Calculations on the reaction OH* + Hacac → acac* + H2O (Hacac = acetylacetone (enol)) on methyl-terminated amorphous SiO2 with residual OH (2.8 Si-CH3 and 1.4 OH per nm²), a model of SiOCH (1.45 nm² cell, gas at 10 Pa) with transition-state theory on HSE06-D3(BJ)//r²SCAN+rVV10 (remark: r2SCAN+rVV10 missed its lab check on sticking probabilities; a higher saddle may lie on the way; a lower path may exist; one patch of a glass that a learned potential made; the slab may have a lower form) yield a log10 of the site-normalised net rate (s⁻¹) at 150 °C, parallel reactions not considered of -8.6, a log10 of the site-normalised net rate (s⁻¹) at 250 °C, parallel reactions not considered of -7.2, a log10 of the site-normalised net rate (s⁻¹) at 350 °C, parallel reactions not considered of -6.3 and a log10 of the site-normalised net rate (s⁻¹) at 450 °C, parallel reactions not considered of -5.5.